DFT results

| Compound | Case | Functional | Remark | Result |
|---|---|---|---|---|
| the aqueous cleavage of the Si-Ge bond of Si(GeH3)(OH)2-GeH3 (a cluster model of SiGe) by HF | 3 further explicit waters, etchant at 1 mol/L, associative path | ωB97M-V/SMD//B3LYP-D4 | this method missed its lab check; the vibrations don't confirm a saddle | electronic energy ΔE of the second TS (rupture of the Si–Ge bond) measured from the separated reactants -2.0 kJ/mol |
| aqueous-phase Si–Br scission of SiH3-Br by HF | 3 further explicit waters, etchant at 1 mol/L, associative path | ωB97M-V/SMD//B3LYP-D4 | this method missed its lab check; no saddle was found, so a constrained structure stands in for it | electronic energy ΔE of the second TS (rupture of the Si–Br bond) measured from the separated reactants -25.3 kJ/mol |
| the aqueous cleavage of the Ge-O bond of GeH2(SiH3)-OH (a cluster model of SiGe) by H3PO4 | 3 further explicit waters, etchant at 1 mol/L, associative path | ωB97M-V/SMD//B3LYP-D4 | this method missed its lab check; no saddle was found, so a constrained structure stands in for it | electronic energy ΔE of the second TS (rupture of the Ge–O bond) measured from the separated reactants -43.2 kJ/mol |
| aqueous cleavage of the Si-Si bond of SiH3-SiH3 (a cluster model of silicon) by HO2⁻ (keeping its O-O bond) | 3 further explicit waters, etchant at 1 mol/L, associative path | ωB97M-V/SMD//B3LYP-D4 | this method missed its lab check; no saddle was found, so a constrained structure stands in for it | second-transition-state electronic energy ΔE measured from the isolated reactants (Si–Si bond scission) 5.9 kJ/mol |
| the aqueous cleavage of the Si-O bond of Si(OSiH3)(OH)2-OSiH3 (a cluster model of SiO2) by HF2⁻ | 3 further explicit waters, etchant at 1 mol/L, associative path | ωB97M-V/SMD//B3LYP-D4 | this method missed its lab check; the vibrations don't confirm a saddle | electronic energy change from the isolated reactants to transition state 2 (hydrogen transfer) -42.0 kJ/mol |
| aqueous cleavage of the Si-O bond of Si(OH)2-O in the ring Si(OH)2O(Si(OH)2O) (a cluster model of strained SiO2) by HF with H3O⁺ | 3 further explicit waters, etchant at 1 mol/L, its parts already together, associative path | ωB97M-V/SMD//B3LYP-D4 | this method missed its lab check; a structure keeps a stray imaginary mode | relative electronic energy of TS2 (Si–O scission with 3 H transfers, separated reactants = 0) -57.3 kJ/mol |
| HO2⁻-mediated Ge–Ge bond oxidation of the Ge model cluster Ge(OH)3–GeH3 in water | 3 further explicit waters, etchant at 1 mol/L, multistep oxidation | ωB97M-V/SMD//B3LYP-D4 | this method missed its lab check; probably too high, as this functional overestimates saddles with a long O-O bond | electronic energy of the second transition state relative to the separated reactants (Ge-O forms, Ge-Ge breaks, O-O breaks and 2 H transfers) 9.8 kJ/mol |
| breaking of the silicon-silicon bond in SiH2(SiH3)-SiH3 (a molecular model of silicon) by the HF2⁻ ion in water | 3 further explicit waters, etchant at 1 mol/L, associative path | ωB97M-V/SMD//B3LYP-D4 | this method missed its lab check; no saddle was found, so a constrained structure stands in for it | second-transition-state electronic energy ΔE measured from the isolated reactants (Si–Si bond scission) 57.5 kJ/mol |